Simulation summary

Ba3P2S8 (10-10) in #164, top layer a half layer of Ba, then 2 S, from the bulk band edges by r2SCAN+rVV10 → ionization energy 5.21 eV
Ca3(BO3)2 in R-3c, (01-12) surface, ending in O over Ca, from the bulk band edges by hybrid DFT (HSE06) → ionization energy 6.69 eV
baddeleyite-type TiO2 (010) in #14, top layer a half layer of O, then O, from the bulk band edges by DFT (r2SCAN) → ionization energy 8.06 eV; vs expt.: TiO2 (anatase, I41/amd): ionisation energy 7.3 eV (valence band maximum relative to vacuum)
ilmenite-type MnNiO3 (0001), top layer Ni, then 3 O, from the bulk band edges by r2SCAN+U → ionization energy 5.74 eV
Gd5La3O12 (011) in #24, top layer GdO2, then O and 2 La, from the bulk band edges by DFT (r2SCAN) → ionization energy 4.59 eV
CuInTeS in Cc, (110) surface, ending in Cu over S, from the bulk band edges by r2SCAN+rVV10 → ionization energy 5.29 eV
ordered GeTe0.5Se0.5 (100) in #26, top layer a half layer of GeTe, then GeSe, from the bulk band edges by r2SCAN+rVV10 → ionization energy 4.61 eV
ReTm6O12 (21-34) in #148, top layer ReTm6O12, then ReTm6O12, from the bulk band edges by DFT (r2SCAN) (remark: 4f levels left out) → ionization energy 4.16 eV